{"compound": "amorphous Ga-Zn-O with Ga:Zn = 1:2", "system": "Zn atom (neighbours O at 1.93, 1.99 and 2.01 Å; nearest metal Zn at 2.69 Å; 2.11 Å from the defect) at an O vacancy holding one H (charge 0; as H on metal; the missing O was bonded to 1 Ga and 2 Zn; nearest metals Ga at 1.8 Å, Zn at 1.9 Å, Zn at 2.1 Å, Zn at 3.0 Å and Ga at 3.4 Å)", "method": "HSE06 on r²SCAN geometries", "remark": "not checked against measurements; a learned potential made the glass; the isotropic part lacks core polarization; this form is never the stable one in HSE06", "isotropic HFCC of ⁶⁷Zn [MHz]": 120, "smallest-magnitude ⁶⁷Zn A-tensor principal component [MHz]": 108, "zinc-67 principal hyperfine parameter A of intermediate magnitude [MHz]": 113, "largest-magnitude principal component of the zinc-67 hyperfine interaction [MHz]": 139}
{"compound": "amorphous In-Ga-Zn oxide (In:Ga:Zn = 3:2:1)", "system": "Zn atom (neighbours O at 2.03, 2.04, 2.11, 2.20 and 2.35 Å; H at 1.77 Å; nearest metal Zn at 2.84 Å; 1.77 Å from the defect) at an O vacancy holding one H (charge 0; as H on metal; the missing O was bonded to 1 In, 2 Ga and 1 Zn; nearest metals In at 1.8 Å, Ga at 2.0 Å, Zn at 2.2 Å, Ga at 2.5 Å and Ga at 3.5 Å)", "method": "LAK on r²SCAN geometries", "remark": "not checked against measurements; a learned potential made the glass; it may ionize in a larger cell; the isotropic part lacks core polarization; this form is never the stable one in HSE06", "isotropic HFCC of ⁶⁷Zn [MHz]": 78.7, "smallest-magnitude ⁶⁷Zn A-tensor principal component [MHz]": 72.0, "zinc-67 principal hyperfine parameter A of intermediate magnitude [MHz]": 73.5, "largest-magnitude principal component of the zinc-67 hyperfine interaction [MHz]": 90.8}
{"compound": "amorphous multicomponent oxide with In, Ga and Zn cations in a mole ratio of 2:1:1", "system": "Zn atom (neighbours O at 1.97, 2.01, 2.03 and 2.18 Å; nearest metal Ga at 2.98 Å; 2.59 Å from the defect) at interstitial H (charge 0; as H on metal; nearest metals Ga at 1.9 Å, Zn at 2.6 Å, Ga at 2.7 Å, Ga at 2.8 Å and In at 2.9 Å)", "method": "HSE06 on r²SCAN geometries", "remark": "a learned potential made the glass; the isotropic part lacks core polarization; this form is never the stable one in HSE06", "isotropic HFCC of ⁶⁷Zn [MHz]": -9.2, "smallest-magnitude ⁶⁷Zn A-tensor principal component [MHz]": -8.9, "zinc-67 principal hyperfine parameter A of intermediate magnitude [MHz]": -9.3, "largest-magnitude principal component of the zinc-67 hyperfine interaction [MHz]": -9.4}
{"compound": "amorphous Ga-Zn-O with Ga:Zn = 2:1", "system": "Zn atom (neighbours O at 1.92, 1.95 and 2.01 Å; nearest metal Ga at 2.85 Å; 1.58 Å from the defect) at an O vacancy (charge +1; the missing O was bonded to 2 Ga and 1 Zn; nearest metals Zn at 1.6 Å, Ga at 1.7 Å, Ga at 3.1 Å, Ga at 3.3 Å and Ga at 3.3 Å)", "method": "LAK on r²SCAN geometries", "remark": "not checked against measurements; a learned potential made the glass; the isotropic part lacks core polarization; this form is never the stable one in HSE06", "isotropic HFCC of ⁶⁷Zn [MHz]": 297, "smallest-magnitude ⁶⁷Zn A-tensor principal component [MHz]": 285, "zinc-67 principal hyperfine parameter A of intermediate magnitude [MHz]": 286, "largest-magnitude principal component of the zinc-67 hyperfine interaction [MHz]": 320}
{"compound": "amorphous Ga-Zn-O with Ga:Zn = 1:5", "system": "Zn atom (neighbours O at 1.93, 1.94 and 2.04 Å; nearest metal Zn at 2.71 Å; 1.97 Å from the defect) at an O vacancy (charge +1; the missing O was bonded to 4 Zn; nearest metals Zn at 1.8 Å, Zn at 2.0 Å, Zn at 2.2 Å, Zn at 2.7 Å and Zn at 3.6 Å)", "method": "r²SCAN", "remark": "not checked against measurements; a learned potential made the glass; the isotropic part lacks core polarization; this form is never the stable one in HSE06", "isotropic HFCC of ⁶⁷Zn [MHz]": 180, "smallest-magnitude ⁶⁷Zn A-tensor principal component [MHz]": 170, "zinc-67 principal hyperfine parameter A of intermediate magnitude [MHz]": 173, "largest-magnitude principal component of the zinc-67 hyperfine interaction [MHz]": 199}
{"compound": "amorphous InGaZnO4", "system": "Zn atom (neighbours O at 1.92, 1.99, 2.01 and 2.01 Å; H at 1.76 Å; nearest metal Zn at 2.79 Å; 1.76 Å from the defect) at interstitial H (charge 0; as H on metal; nearest metals Zn at 1.7 Å, Zn at 1.8 Å, In at 2.4 Å, Zn at 2.5 Å and In at 3.2 Å)", "method": "HSE06 on r²SCAN geometries", "remark": "a learned potential made the glass; the isotropic part lacks core polarization; this form is never the stable one in HSE06", "isotropic HFCC of ⁶⁷Zn [MHz]": -46.5, "smallest-magnitude ⁶⁷Zn A-tensor principal component [MHz]": -31.3, "zinc-67 principal hyperfine parameter A of intermediate magnitude [MHz]": -50.2, "largest-magnitude principal component of the zinc-67 hyperfine interaction [MHz]": -57.9}
{"compound": "amorphous In-Zn-O with In:Zn = 1:3", "system": "Zn atom (neighbours O at 1.92, 1.97, 1.97 and 2.09 Å; nearest metal Zn at 2.89 Å; 2.38 Å from the defect) at interstitial H (charge 0; as H on metal; nearest metals Zn at 1.8 Å, Zn at 1.8 Å, Zn at 2.4 Å, Zn at 3.0 Å and Zn at 3.1 Å)", "method": "r²SCAN", "remark": "a learned potential made the glass; the structure isn't a minimum in HSE06; the isotropic part lacks core polarization; this form is never the stable one in HSE06", "isotropic HFCC of ⁶⁷Zn [MHz]": -11.3, "smallest-magnitude ⁶⁷Zn A-tensor principal component [MHz]": -10.8, "zinc-67 principal hyperfine parameter A of intermediate magnitude [MHz]": -11.0, "largest-magnitude principal component of the zinc-67 hyperfine interaction [MHz]": -12.0}
{"compound": "amorphous multicomponent oxide with In, Ga and Zn cations in a mole ratio of 1:1:4", "system": "Zn atom (neighbours O at 1.94, 1.96 and 1.98 Å; H at 1.79 Å; nearest metal Zn at 2.81 Å; 1.79 Å from the defect) at interstitial H (charge 0; as H on metal; nearest metals Zn at 1.8 Å, Zn at 1.8 Å, Ga at 3.1 Å, In at 3.1 Å and Zn at 3.2 Å)", "method": "LAK on r²SCAN geometries", "remark": "a learned potential made the glass; the structure isn't a minimum in HSE06; the isotropic part lacks core polarization; this form is never the stable one in HSE06", "isotropic HFCC of ⁶⁷Zn [MHz]": -33.6, "smallest-magnitude ⁶⁷Zn A-tensor principal component [MHz]": -22.4, "zinc-67 principal hyperfine parameter A of intermediate magnitude [MHz]": -34.0, "largest-magnitude principal component of the zinc-67 hyperfine interaction [MHz]": -44.3}
{"compound": "amorphous Ga-Zn-O with Ga:Zn = 1:1", "system": "Zn atom (neighbours O at 1.94, 1.94, 1.98 and 2.15 Å; H at 1.87 Å; nearest metal Ga at 2.98 Å; 1.87 Å from the defect) at interstitial H (charge 0; as H on metal; nearest metals Zn at 1.8 Å, Zn at 1.9 Å, Zn at 3.0 Å, Ga at 3.2 Å and Zn at 3.3 Å)", "method": "r²SCAN", "remark": "a learned potential made the glass; the structure isn't a minimum in HSE06; the isotropic part lacks core polarization; this form is never the stable one in HSE06", "isotropic HFCC of ⁶⁷Zn [MHz]": -45.4, "smallest-magnitude ⁶⁷Zn A-tensor principal component [MHz]": -31.5, "zinc-67 principal hyperfine parameter A of intermediate magnitude [MHz]": -44.4, "largest-magnitude principal component of the zinc-67 hyperfine interaction [MHz]": -60.2}
{"compound": "amorphous In-Ga-Zn oxide (In:Ga:Zn = 2:1:2)", "system": "Zn atom (neighbours O at 1.89, 1.90 and 1.97 Å; nearest metal Ga at 2.89 Å; 2.1 Å from the defect) at an O vacancy (charge +1; the missing O was bonded to 1 In, 1 Ga and 1 Zn; nearest metals Ga at 1.9 Å, Zn at 2.1 Å, Zn at 2.6 Å, In at 3.0 Å and Ga at 3.7 Å)", "method": "HSE06 on r²SCAN geometries", "remark": "not checked against measurements; a learned potential made the glass; the isotropic part lacks core polarization; this form is never the stable one in HSE06", "isotropic HFCC of ⁶⁷Zn [MHz]": 108, "smallest-magnitude ⁶⁷Zn A-tensor principal component [MHz]": 97.0, "zinc-67 principal hyperfine parameter A of intermediate magnitude [MHz]": 100, "largest-magnitude principal component of the zinc-67 hyperfine interaction [MHz]": 125}
{"compound": "amorphous multicomponent oxide with In, Ga and Zn cations in a mole ratio of 2:1:3", "system": "Zn atom (neighbours O at 1.92, 1.93, 1.99 and 2.14 Å; H at 1.88 Å; nearest metal Zn at 2.64 Å; 1.88 Å from the defect) at interstitial H (charge 0; as H on metal; nearest metals Zn at 1.6 Å, Zn at 1.7 Å, Zn at 1.9 Å, Zn at 3.2 Å and Zn at 3.2 Å)", "method": "HSE06 on r²SCAN geometries", "remark": "a learned potential made the glass; the structure isn't a minimum in HSE06; the isotropic part lacks core polarization; this form is never the stable one in HSE06", "isotropic HFCC of ⁶⁷Zn [MHz]": -21.3, "smallest-magnitude ⁶⁷Zn A-tensor principal component [MHz]": -14.4, "zinc-67 principal hyperfine parameter A of intermediate magnitude [MHz]": -23.8, "largest-magnitude principal component of the zinc-67 hyperfine interaction [MHz]": -25.6}
{"compound": "amorphous multicomponent oxide with In, Ga and Zn cations in a mole ratio of 1:2:1", "system": "Zn atom (neighbours O at 1.99, 2.05, 2.06 and 2.08 Å; H at 1.60 Å; nearest metal Ga at 2.79 Å; 1.6 Å from the defect) at interstitial H (charge 0; as H on metal; nearest metals Zn at 1.6 Å, Ga at 2.6 Å, Zn at 3.2 Å, Ga at 3.4 Å and In at 3.4 Å)", "method": "HSE06 on r²SCAN geometries", "remark": "a learned potential made the glass; the structure isn't a minimum in HSE06; the isotropic part lacks core polarization; this form is never the stable one in HSE06", "isotropic HFCC of ⁶⁷Zn [MHz]": -39.7, "smallest-magnitude ⁶⁷Zn A-tensor principal component [MHz]": -15.1, "zinc-67 principal hyperfine parameter A of intermediate magnitude [MHz]": -38.3, "largest-magnitude principal component of the zinc-67 hyperfine interaction [MHz]": -65.8}
{"compound": "amorphous multicomponent oxide with In, Ga and Zn cations in a mole ratio of 5:1:6", "system": "Zn atom (neighbours O at 1.90, 2.01, 2.02 and 2.05 Å; H at 1.71 Å; nearest metal Zn at 2.88 Å; 1.71 Å from the defect) at an O vacancy holding two H (charge +1; as two H on metals; the missing O was bonded to 2 In and 1 Ga; nearest metals Ga at 1.7 Å, In at 2.1 Å, Zn at 3.1 Å, In at 3.3 Å and Zn at 3.3 Å)", "method": "HSE06 on r²SCAN geometries", "remark": "a learned potential made the glass; the structure isn't a minimum in HSE06; the isotropic part lacks core polarization; this form is never the stable one in HSE06", "isotropic HFCC of ⁶⁷Zn [MHz]": -62.3, "smallest-magnitude ⁶⁷Zn A-tensor principal component [MHz]": -40.2, "zinc-67 principal hyperfine parameter A of intermediate magnitude [MHz]": -64.6, "largest-magnitude principal component of the zinc-67 hyperfine interaction [MHz]": -82.3}
{"compound": "amorphous In-Ga-Zn oxide (In:Ga:Zn = 1:3:6)", "system": "Zn atom (neighbours O at 1.93, 1.98, 2.07 and 2.09 Å; H at 1.83 Å; nearest metal Ga at 2.84 Å; 1.83 Å from the defect) at interstitial H (charge 0; as H on metal; nearest metals Zn at 1.8 Å, Zn at 1.8 Å, Ga at 2.9 Å, Ga at 2.9 Å and Zn at 3.2 Å)", "method": "HSE06 on r²SCAN geometries", "remark": "a learned potential made the glass; the structure isn't a minimum in HSE06; the isotropic part lacks core polarization; this form is never the stable one in HSE06", "isotropic HFCC of ⁶⁷Zn [MHz]": -46.9, "smallest-magnitude ⁶⁷Zn A-tensor principal component [MHz]": -35.9, "zinc-67 principal hyperfine parameter A of intermediate magnitude [MHz]": -49.6, "largest-magnitude principal component of the zinc-67 hyperfine interaction [MHz]": -55.3}
{"compound": "amorphous In-Ga-Zn oxide (In:Ga:Zn = 1:3:2)", "system": "Zn atom (neighbours O at 1.90, 1.91 and 2.00 Å; H at 1.85 Å; nearest metal Zn at 2.74 Å; 1.66 Å from the defect) at an O vacancy holding two H (charge +1; as one H on metal and a hydroxyl; the missing O was bonded to 2 Ga and 2 Zn; nearest metals Zn at 1.7 Å, Ga at 1.9 Å, Ga at 2.3 Å, Zn at 2.5 Å and Ga at 3.4 Å)", "method": "r²SCAN", "remark": "not checked against measurements; a learned potential made the glass; it may ionize in a larger cell; the isotropic part lacks core polarization; this form is never the stable one in HSE06", "isotropic HFCC of ⁶⁷Zn [MHz]": 136, "smallest-magnitude ⁶⁷Zn A-tensor principal component [MHz]": 129, "zinc-67 principal hyperfine parameter A of intermediate magnitude [MHz]": 131, "largest-magnitude principal component of the zinc-67 hyperfine interaction [MHz]": 150}
{"compound": "amorphous multicomponent oxide with In, Ga and Zn cations in a mole ratio of 4:2:3", "system": "Zn atom (neighbours O at 1.87, 1.93, 2.01 and 2.03 Å; nearest metal Zn at 2.97 Å; 4.43 Å from the defect) at an O vacancy (charge +1; the missing O was bonded to 1 In, 1 Ga and 1 Zn; nearest metals Ga at 1.7 Å, In at 2.3 Å, Zn at 2.4 Å, In at 2.9 Å and Zn at 3.2 Å)", "method": "r²SCAN", "remark": "not checked against measurements; a learned potential made the glass; it may ionize in a larger cell; the isotropic part lacks core polarization; this form is never the stable one in HSE06", "isotropic HFCC of ⁶⁷Zn [MHz]": 12.0, "smallest-magnitude ⁶⁷Zn A-tensor principal component [MHz]": 11.2, "zinc-67 principal hyperfine parameter A of intermediate magnitude [MHz]": 11.3, "largest-magnitude principal component of the zinc-67 hyperfine interaction [MHz]": 13.4}